With a learned potential (on structures that it relaxed and DFT didn't), we obtain for Cu2ZnSiS4 [Pnma, #62] (ion: Cu, by: vacancy, directions: 1) an E_m(V_Cu) along the lowest-barrier path (MLIP) of 0.92 eV.